Simulation summary

r2SCAN gives BaIn₂TeSe₃ (C2) (-1% biaxial strain in the (100) plane) a volume per atom of 33.2 Å^3/atom. PBEsol predicts that Ca2Sn3Al (Cm) has a volume per atom of 26.0 Å^3/atom.